Relaxed structures from a DFT study of one Ca atom on free-standing monolayer 1H-MoSe2 with a vacancy of one Mo and all its six Se neighbours

They can include metastable forms and reference structures, such as a clean host or a free molecule. Learned potentials proposed many of the starting structures, and made any amorphous part.

A slab (CaMo26Se48), relaxed in r2SCAN+rVV10:
75
Lattice="14.8664 8.5831 0 -14.8664 8.5831 0 0 0 17" pbc="T T F"
Se -1.583 4.765 6.818
Se 1.56 4.769 6.813
Se -9.963 7.576 6.81
Se 9.945 7.579 6.823
Se -3.351 13.45 6.814
Se 3.331 13.447 6.807
Se 2.916 1.69 6.908
Se -8.178 4.735 6.86
Se -4.849 4.671 6.886
Se 4.836 4.683 6.886
Se 8.162 4.738 6.864
Se -6.604 7.604 6.878
Se 6.582 7.607 6.88
Se -3.282 7.68 6.878
Se -0.012 7.746 6.859
Se 3.259 7.681 6.877
Se 11.968 10.251 6.905
Se -8.419 10.472 6.891
Se -5.007 10.521 6.88
Se 4.988 10.521 6.877
Se 8.401 10.464 6.888
Se -1.628 10.667 6.887
Se 1.592 10.675 6.892
Se -0.009 13.876 6.925
Mo -4.736 2.744 8.525
Mo 4.717 2.759 8.528
Mo -1.26 2.93 8.484
Mo 1.252 2.941 8.482
Mo -9.854 5.703 8.51
Mo -6.538 5.668 8.526
Mo -3.255 5.726 8.511
Mo 3.238 5.727 8.513
Mo 6.521 5.673 8.53
Mo 9.834 5.702 8.517
Mo -0.01 5.805 8.507
Mo -11.685 8.234 8.487
Mo 11.674 8.218 8.5
Mo -8.305 8.558 8.511
Mo -4.965 8.6 8.526
Mo 4.941 8.603 8.525
Mo 8.282 8.559 8.517
Mo -1.639 8.702 8.526
Mo 1.615 8.702 8.525
Mo -6.711 11.435 8.53
Mo 6.695 11.432 8.527
Mo -3.333 11.519 8.519
Mo 3.316 11.525 8.51
Mo -0.028 11.742 8.526
Mo -1.97 14.643 8.5
Mo 1.936 14.642 8.488
Ca -0.002 17.163 9.945
Se -0.012 14.083 10.144
Se -2.711 1.567 10.163
Se 2.721 1.586 10.155
Se -8.191 4.744 10.183
Se -4.838 4.678 10.163
Se -1.578 4.736 10.165
Se 1.559 4.74 10.167
Se 4.821 4.69 10.168
Se 8.171 4.743 10.189
Se -9.985 7.592 10.172
Se -6.614 7.61 10.165
Se 6.588 7.614 10.169
Se 9.961 7.593 10.181
Se -3.282 7.665 10.165
Se -0.01 7.728 10.18
Se 3.258 7.67 10.165
Se -8.421 10.457 10.162
Se -4.999 10.522 10.169
Se 4.975 10.527 10.166
Se 8.401 10.456 10.166
Se -1.636 10.669 10.168
Se 1.604 10.678 10.155
Se -3.333 13.455 10.193
Se 3.31 13.461 10.179

A slab (CaMo26Se48), relaxed in r2SCAN+rVV10:
75
Lattice="14.8664 8.5831 0 -14.8664 8.5831 0 0 0 17" pbc="T T F"
Se -1.565 4.762 6.814
Se 1.569 4.766 6.822
Se -9.971 7.572 6.817
Se 9.959 7.559 6.807
Se -3.345 13.424 6.809
Se 3.329 13.431 6.812
Se -2.864 1.655 6.925
Se 2.871 1.677 6.905
Se -8.174 4.721 6.858
Se -4.836 4.66 6.887
Se 4.84 4.66 6.887
Se 8.168 4.717 6.859
Se -6.597 7.586 6.878
Se 6.596 7.588 6.877
Se -3.273 7.66 6.88
Se 0.001 7.73 6.863
Se 3.275 7.663 6.879
Se -8.419 10.448 6.885
Se -5.002 10.501 6.877
Se 5.001 10.505 6.876
Se 8.427 10.451 6.892
Se -1.61 10.639 6.891
Se 1.615 10.638 6.886
Se -0.015 13.796 6.907
Mo -4.705 2.737 8.526
Mo 4.722 2.731 8.524
Mo -1.222 2.97 8.501
Mo 1.257 2.951 8.5
Mo -9.855 5.69 8.506
Mo -6.533 5.652 8.526
Mo -3.245 5.712 8.519
Mo 3.249 5.715 8.517
Mo 6.531 5.653 8.526
Mo 9.845 5.683 8.509
Mo -0.001 5.8 8.517
Mo -11.721 8.208 8.482
Mo 11.692 8.17 8.488
Mo -8.303 8.54 8.51
Mo 8.301 8.534 8.51
Mo -4.958 8.584 8.525
Mo 4.959 8.586 8.525
Mo -1.63 8.679 8.529
Mo 1.631 8.683 8.529
Mo -6.711 11.412 8.525
Mo 6.707 11.417 8.524
Mo -3.324 11.497 8.511
Mo 3.319 11.499 8.512
Mo 0.008 11.703 8.528
Mo -1.914 14.587 8.486
Mo 1.898 14.611 8.481
Ca 14.843 8.589 9.945
Se -2.685 1.553 10.144
Se 2.689 1.566 10.161
Se -8.191 4.729 10.179
Se -4.831 4.666 10.167
Se -1.569 4.745 10.193
Se 1.574 4.745 10.182
Se 4.834 4.664 10.165
Se 8.182 4.723 10.182
Se -9.998 7.583 10.164
Se -6.609 7.594 10.164
Se 6.607 7.595 10.165
Se 9.981 7.57 10.178
Se -3.277 7.653 10.169
Se 0.001 7.72 10.189
Se 3.278 7.655 10.169
Se -8.419 10.435 10.162
Se 8.424 10.439 10.155
Se -4.992 10.507 10.165
Se 4.992 10.511 10.164
Se -1.623 10.648 10.162
Se 1.629 10.647 10.168
Se -3.32 13.435 10.172
Se 3.304 13.446 10.166
Se -0.008 14.017 10.155

A slab (CaMo26Se48), relaxed in r2SCAN+rVV10:
75
Lattice="14.8664 8.5831 0 -14.8664 8.5831 0 0 0 17" pbc="T T F"
Se -1.57 4.766 6.81
Se 1.566 4.759 6.808
Se -9.96 7.558 6.814
Se 9.964 7.567 6.811
Se -3.326 13.431 6.815
Se 3.341 13.425 6.822
Se -2.915 1.698 6.906
Se 4.835 4.643 6.891
Se -4.85 4.658 6.891
Se 8.174 4.718 6.858
Se -6.597 7.588 6.88
Se 6.594 7.582 6.877
Se -3.273 7.664 6.877
Se -0.001 7.733 6.86
Se 3.271 7.659 6.877
Se -12.001 10.235 6.924
Se -8.414 10.441 6.887
Se 8.403 10.448 6.886
Se -5 10.502 6.878
Se 4.997 10.498 6.88
Se 1.614 10.645 6.887
Se -1.609 10.651 6.886
Se 6.692 13.3 6.863
Se 0.016 13.842 6.906
Mo -1.28 2.944 8.486
Mo 1.228 2.952 8.488
Mo 6.532 5.648 8.524
Mo -9.845 5.684 8.517
Mo -6.537 5.655 8.529
Mo -3.25 5.713 8.511
Mo 3.238 5.708 8.51
Mo 9.854 5.69 8.505
Mo -0.002 5.797 8.509
Mo -11.683 8.156 8.499
Mo 11.699 8.217 8.481
Mo -8.298 8.537 8.519
Mo 8.297 8.541 8.512
Mo -4.954 8.584 8.525
Mo 4.955 8.578 8.525
Mo -1.629 8.688 8.525
Mo 1.629 8.683 8.527
Mo -10.145 11.292 8.526
Mo 10.129 11.308 8.528
Mo -6.707 11.414 8.526
Mo 6.702 11.412 8.529
Mo -3.321 11.503 8.51
Mo 3.323 11.495 8.517
Mo 0.004 11.713 8.525
Mo -1.902 14.628 8.483
Mo 1.927 14.603 8.501
Ca 0.013 0.017 9.938
Se -12.178 10.131 10.145
Se -2.729 1.582 10.155
Se -4.835 4.665 10.162
Se -1.573 4.739 10.171
Se 1.565 4.734 10.177
Se 4.827 4.652 10.156
Se 8.189 4.728 10.179
Se -9.974 7.57 10.192
Se -6.601 7.595 10.169
Se 3.272 7.645 10.166
Se 6.605 7.587 10.164
Se 9.99 7.58 10.166
Se -3.272 7.652 10.165
Se -0.002 7.717 10.182
Se -8.411 10.434 10.167
Se 8.404 10.431 10.167
Se -4.987 10.51 10.165
Se 4.988 10.499 10.169
Se 1.621 10.648 10.166
Se -1.621 10.657 10.162
Se 6.684 13.305 10.189
Se -3.303 13.449 10.165
Se 3.322 13.43 10.183
Se 0.01 14.057 10.16

A slab (Mo26Se48), relaxed in r2SCAN+rVV10:
74
Lattice="14.8664 8.5831 0 -14.8664 8.5831 0 0 0 17" pbc="T T F"
Se -8.196 4.747 6.842
Se -1.601 4.748 6.817
Se 8.177 4.744 6.841
Se 1.585 4.762 6.808
Se -9.98 7.582 6.806
Se 9.959 7.582 6.803
Se -0.008 7.715 6.847
Se 8.372 10.463 6.848
Se -3.339 13.451 6.806
Se 3.314 13.458 6.807
Se 2.925 1.688 6.914
Se -4.865 4.691 6.861
Se 4.851 4.701 6.861
Se -6.619 7.617 6.856
Se 6.598 7.624 6.855
Se -3.288 7.669 6.855
Se 3.268 7.674 6.856
Se 11.94 10.263 6.923
Se -8.395 10.466 6.859
Se -4.989 10.523 6.855
Se 4.971 10.529 6.855
Se -1.633 10.648 6.853
Se 1.603 10.662 6.862
Se -0.022 13.879 6.907
Mo 4.768 2.772 8.5
Mo -1.344 2.961 8.5
Mo 1.354 2.977 8.5
Mo -9.867 5.71 8.5
Mo -6.548 5.684 8.5
Mo -3.254 5.728 8.5
Mo 3.24 5.73 8.5
Mo 6.536 5.692 8.5
Mo 9.849 5.709 8.5
Mo -0.006 5.768 8.5
Mo -11.66 8.209 8.5
Mo 11.629 8.205 8.5
Mo -8.316 8.561 8.5
Mo -4.967 8.6 8.5
Mo 4.945 8.608 8.5
Mo 8.298 8.568 8.5
Mo -1.644 8.687 8.5
Mo 1.625 8.694 8.5
Mo 10.064 11.342 8.5
Mo -6.694 11.432 8.5
Mo 6.682 11.433 8.5
Mo -3.322 11.522 8.5
Mo 3.31 11.53 8.5
Mo -0.03 11.699 8.5
Mo -1.958 14.589 8.5
Mo 1.93 14.605 8.501
Se 2.925 1.688 10.086
Se -4.865 4.69 10.14
Se 4.851 4.701 10.139
Se -6.619 7.617 10.145
Se 6.599 7.624 10.145
Se -3.288 7.669 10.145
Se 3.268 7.674 10.144
Se 11.941 10.263 10.077
Se -8.395 10.466 10.141
Se -4.989 10.523 10.146
Se 4.971 10.529 10.146
Se -1.633 10.648 10.148
Se 1.603 10.662 10.139
Se -0.023 13.879 10.093
Se -8.196 4.747 10.159
Se -1.6 4.748 10.183
Se 8.177 4.744 10.159
Se 1.585 4.762 10.192
Se -9.98 7.582 10.195
Se 9.959 7.582 10.197
Se -0.008 7.714 10.153
Se 8.372 10.463 10.152
Se -3.339 13.451 10.194
Se 3.314 13.458 10.193
